Calculated properties

r2SCAN meta-GGA gives ordered Sc3Te0.5Se0.5 (space group Amm2, orthorhombic) (+3% equibiaxial strain in (001)) a d_max from Sc to its first coordination shell of 3.448 Å and a perpendicular strain ε_⊥ along the (001) normal of -1.876 %.